Ba₂Cu₂LaO₈Ta (space group P4/mmm, #123) by r2SCAN and HSE06 => wavenumber of the most intense infrared band 137 cm⁻¹, integrated intensity of the strongest infrared absorption band 4359 km/mol, total integrated IR intensity 14757 km/mol, highest polar LO phonon frequency 701 cm⁻¹
thallium thulium selenide TlTmSe₂ (space group R-3m, #166) by r2SCAN+rVV10 and r2SCAN => wavenumber of the most intense infrared band 128 cm⁻¹, integrated intensity of the strongest infrared absorption band 625 km/mol, total integrated IR intensity 968 km/mol, highest polar LO phonon frequency 202 cm⁻¹
zirconium iron palladium antimonide Zr₂FePdSb₂ (space group I-42d, #122) by DFT-r2SCAN => wavenumber of the most intense infrared band 245 cm⁻¹, integrated intensity of the strongest infrared absorption band 1633 km/mol, total integrated IR intensity 3506 km/mol, highest polar LO phonon frequency 288 cm⁻¹
P₂Pd₃S₂Se₆ (space group P-3m1, #164) by r2SCAN+rVV10 and r2SCAN => wavenumber of the most intense infrared band 696 cm⁻¹, integrated intensity of the strongest infrared absorption band 2208 km/mol, total integrated IR intensity 2617 km/mol, highest polar LO phonon frequency 729 cm⁻¹
γ-N₄Si₃ (space group Fd-3m, #227) by DFT-r2SCAN => wavenumber of the most intense infrared band 612 cm⁻¹, integrated intensity of the strongest infrared absorption band 7180 km/mol, total integrated IR intensity 10482 km/mol, highest polar LO phonon frequency 1054 cm⁻¹
AgCd₂GaS₂Se₂ (space group Cm, #8) by r2SCAN+rVV10 and r2SCAN => wavenumber of the most intense infrared band 194 cm⁻¹, integrated intensity of the strongest infrared absorption band 394 km/mol, total integrated IR intensity 1772 km/mol, highest polar LO phonon frequency 369 cm⁻¹
magnesium scandium gallium oxide MgScGaO₄ (space group Imma, #74) by DFT-r2SCAN => wavenumber of the most intense infrared band 369 cm⁻¹, integrated intensity of the strongest infrared absorption band 1383 km/mol, total integrated IR intensity 5590 km/mol, highest polar LO phonon frequency 742 cm⁻¹
Ga₂SSe₃Zn (space group P1, #1) by DFT-r2SCAN => wavenumber of the most intense infrared band 335 cm⁻¹, integrated intensity of the strongest infrared absorption band 323 km/mol, total integrated IR intensity 1614 km/mol, highest polar LO phonon frequency 361 cm⁻¹
barium neodymium copper oxide Ba₄Nd₂Cu₂O₉ (space group P-4n2, #118) by r2SCAN and PBEsol+U => wavenumber of the most intense infrared band 325 cm⁻¹, integrated intensity of the strongest infrared absorption band 3586 km/mol, total integrated IR intensity 11457 km/mol, highest polar LO phonon frequency 599 cm⁻¹
lanthanum nickel oxide La₂Ni₂O₅ (space group P4₂/m, #84) by r2SCAN+U => wavenumber of the most intense infrared band 378 cm⁻¹, integrated intensity of the strongest infrared absorption band 1831 km/mol, total integrated IR intensity 5725 km/mol, highest polar LO phonon frequency 606 cm⁻¹
potassium palladium selenide K₂PdSe₂ (space group Immm, #71) by r2SCAN+rVV10 and r2SCAN => wavenumber of the most intense infrared band 229 cm⁻¹, integrated intensity of the strongest infrared absorption band 196 km/mol, total integrated IR intensity 487 km/mol, highest polar LO phonon frequency 248 cm⁻¹
GeTa2O6 (space group Cc) by DFT-r2SCAN => wavenumber of the most intense infrared band 500 cm⁻¹, integrated intensity of the strongest infrared absorption band 2155 km/mol, total integrated IR intensity 14981 km/mol, highest polar LO phonon frequency 944 cm⁻¹
BaNiIrO6 (space group P312) by r2SCAN+U and HSE06 => wavenumber of the most intense infrared band 514 cm⁻¹, integrated intensity of the strongest infrared absorption band 4292 km/mol, total integrated IR intensity 7575 km/mol, highest polar LO phonon frequency 681 cm⁻¹
junitoite (CaZn₂Si₂O₇·H₂O) by DFT-r2SCAN => wavenumber of the most intense infrared band 939 cm⁻¹, integrated intensity of the strongest infrared absorption band 1167 km/mol, total integrated IR intensity 10209 km/mol, highest polar LO phonon frequency 3498 cm⁻¹
Lu2MgS4 (space group Fd-3m) by DFT-r2SCAN => wavenumber of the most intense infrared band 190 cm⁻¹, integrated intensity of the strongest infrared absorption band 1816 km/mol, total integrated IR intensity 3103 km/mol, highest polar LO phonon frequency 369 cm⁻¹
strontium calcium gallium oxide SrCaGa₄O₈ (space group Imm2, #44) by DFT-r2SCAN => wavenumber of the most intense infrared band 648 cm⁻¹, integrated intensity of the strongest infrared absorption band 867 km/mol, total integrated IR intensity 7654 km/mol, highest polar LO phonon frequency 825 cm⁻¹
potassium copper antimonide K₂CuSb (space group Cmcm, #63) by r2SCAN+rVV10 and r2SCAN => wavenumber of the most intense infrared band 85 cm⁻¹, integrated intensity of the strongest infrared absorption band 84.5 km/mol, total integrated IR intensity 329 km/mol, highest polar LO phonon frequency 253 cm⁻¹
potassium barium chromium oxide K₂BaCr₂O₈ (space group R-3m, #166) by DFT-r2SCAN => wavenumber of the most intense infrared band 915 cm⁻¹, integrated intensity of the strongest infrared absorption band 3272 km/mol, total integrated IR intensity 5393 km/mol, highest polar LO phonon frequency 986 cm⁻¹
zinc manganese telluride Zn₄MnTe₅ (space group I-4, #82) by r2SCAN+rVV10 and PBEsol+U => wavenumber of the most intense infrared band 176 cm⁻¹, integrated intensity of the strongest infrared absorption band 402 km/mol, total integrated IR intensity 1329 km/mol, highest polar LO phonon frequency 210 cm⁻¹
NaY3SiS7 (space group P63) by DFT-r2SCAN => wavenumber of the most intense infrared band 256 cm⁻¹, integrated intensity of the strongest infrared absorption band 941 km/mol, total integrated IR intensity 5952 km/mol, highest polar LO phonon frequency 567 cm⁻¹
Pb₃FeF₉·H₂O (space group P-1, #2) by r2SCAN+U and HSE06 => wavenumber of the most intense infrared band 3494 cm⁻¹, integrated intensity of the strongest infrared absorption band 969 km/mol, total integrated IR intensity 7068 km/mol, highest polar LO phonon frequency 3612 cm⁻¹
AsCaLaSe (space group R3m, #160) by r2SCAN+rVV10 and r2SCAN => wavenumber of the most intense infrared band 170 cm⁻¹, integrated intensity of the strongest infrared absorption band 835 km/mol, total integrated IR intensity 1542 km/mol, highest polar LO phonon frequency 248 cm⁻¹
ZnHfN2 (space group P3m1) by DFT-r2SCAN => wavenumber of the most intense infrared band 269 cm⁻¹, integrated intensity of the strongest infrared absorption band 4522 km/mol, total integrated IR intensity 6203 km/mol, highest polar LO phonon frequency 751 cm⁻¹
half-Heusler PdSnZr by DFT-r2SCAN => wavenumber of the most intense infrared band 195 cm⁻¹, integrated intensity of the strongest infrared absorption band 572 km/mol, total integrated IR intensity 583 km/mol, highest polar LO phonon frequency 215 cm⁻¹
CaLaON (space group P4/mmm) by DFT-r2SCAN => wavenumber of the most intense infrared band 88 cm⁻¹, integrated intensity of the strongest infrared absorption band 3519 km/mol, total integrated IR intensity 6155 km/mol, highest polar LO phonon frequency 528 cm⁻¹
Na₂Mg(SeO₄)₂·2H₂O (space group P-1, #2) by DFT-r2SCAN => wavenumber of the most intense infrared band 3432 cm⁻¹, integrated intensity of the strongest infrared absorption band 3945 km/mol, total integrated IR intensity 13858 km/mol, highest polar LO phonon frequency 3490 cm⁻¹
LaYO2Se (space group P21/m) by DFT-r2SCAN => wavenumber of the most intense infrared band 329 cm⁻¹, integrated intensity of the strongest infrared absorption band 1241 km/mol, total integrated IR intensity 3930 km/mol, highest polar LO phonon frequency 558 cm⁻¹
Cd₂P₄SiSn (space group I-4, #82) by DFT-r2SCAN => wavenumber of the most intense infrared band 456 cm⁻¹, integrated intensity of the strongest infrared absorption band 1088 km/mol, total integrated IR intensity 3008 km/mol, highest polar LO phonon frequency 473 cm⁻¹
copper zirconium sulfide Cu₄ZrS₄ (space group I-42m, #121) by DFT-r2SCAN => wavenumber of the most intense infrared band 424 cm⁻¹, integrated intensity of the strongest infrared absorption band 601 km/mol, total integrated IR intensity 1126 km/mol, highest polar LO phonon frequency 437 cm⁻¹
scandium aluminum fluoride Sc₂AlF₉ (space group P-3m1, #164) by DFT-r2SCAN => wavenumber of the most intense infrared band 579 cm⁻¹, integrated intensity of the strongest infrared absorption band 1471 km/mol, total integrated IR intensity 5728 km/mol, highest polar LO phonon frequency 729 cm⁻¹
BaS3 (space group P21212) by r2SCAN+rVV10 and r2SCAN => wavenumber of the most intense infrared band 169 cm⁻¹, integrated intensity of the strongest infrared absorption band 85.8 km/mol, total integrated IR intensity 532 km/mol, highest polar LO phonon frequency 463 cm⁻¹
strontium scandium phosphide Sr₃ScP₃ (space group Pnma, #62) by r2SCAN+rVV10 and r2SCAN => wavenumber of the most intense infrared band 315 cm⁻¹, integrated intensity of the strongest infrared absorption band 665 km/mol, total integrated IR intensity 3725 km/mol, highest polar LO phonon frequency 365 cm⁻¹